Calculated properties

When KGeO6I (P312) is calculated with SevenNet-0 (machine-learned potential), the minimum optical phonon frequency ω_min at the Γ point (imaginary modes negative) is 97.39 cm⁻¹.